Simulation summary

We ran DFT-PBEsol on the Ti/Ge(110) interface with an interlayer of 3 atomic layers of BeTe and found that its work of separation per unit area is 0.946 J m⁻².
When orthorhombic UCu₄Si₂ [Cmmm, no. 65] is calculated with DFT-r2SCAN, the volume per atom is 14.6 A^3/atom.